LAK on r2SCAN geometries predicts that a Zn atom (bonded to 4 O; 3.44 Å from the defect) at interstitial H (charge -1; as H on metal; nearest metals Zn at 1.6 Å, Zn at 1.7 Å, Zn at 3.0 Å, Ga at 3.1 Å and Zn at 3.2 Å) in amorphous InGaZnO4 (remark: such values missed their lab check; a learned potential made the glass; usually not the lowest form at this charge) has a quadrupole coupling C_Q of ⁶⁷Zn of -19.5 MHz.